DFT results

When O interstitial near the m-ZrO2(001)/a-SiO2 interface (2.4 Å into the monoclinic ZrO2 from interface 1, bonded to 1 O at charge +2, bonded to 1 Si + 1 Zr at charge -2) is calculated with hybrid DFT (HSE06) (remark: one site in one model; shallow levels aren't counted; includes a wider rearrangement of the stack; the defect moves or rebonds away from this site; its depth differs with its charge), the stable charge state with the Fermi level at the VBM of monoclinic ZrO2 is 2 e and the equilibrium charge state q for E_F at the monoclinic ZrO2 CBM is -2 e.